DFT results

Crystal; Symmetry; System; Functional; Remark; Result; lab value
Ca4La; R-3m, No. 166; -; HSE06; doubtful: it includes the strain energy of another functional's geometry; ΔEf 0.03 eV per atom; -
Bi5Sb7; Cm; (010) surface, 19.9 Å film; HSE06; -; calculated band gap 0.45 eV; -
Mn2Ni5Si; Pbam, No. 55; neutral manganese-site vacancy, 32-atom cell; HSE06; -; "average DOS within approximately ±0.4 eV of the Fermi level 0.249 states/eV per atom; spin polarisation near the Fermi level 2.85 %; net μ_spin per cell 38.92 μ_B; largest local spin magnetic moment μ_spin 3.935 μ_B"; -
IrRu3; P-6m2, No. 187; -; r2SCAN+SOC; doubtful: it includes the strain energy of another functional's geometry; ΔEf -0.03 eV per atom; -
FeNi4; C2/m, No. 12; -; PBEsol; -; net magnetization 1.01 μB/atom; Ni0.8Fe0.2 (alloy, Fm-3m): saturation moment per atom 1 μB
Ag5Cu; P-3m1, No. 164; -; HSE12s; -; average DOS within approximately ±0.2 eV of the Fermi level 0.236 states/eV per atom; -
Al2C4Ta5Ti; P-3m1, No. 164; -; r2SCAN; -; ΔEf -0.75 eV per atom; -
BaZn2Al4Ga; Immm; -; r2SCAN; -; "average DOS within approximately ±0.4 eV of the Fermi level 0.242 states/eV per atom; BaZn2Al5–BaZn2Ga5 mixing energy (Immm endmembers as reference) 8.501 meV/atom"; -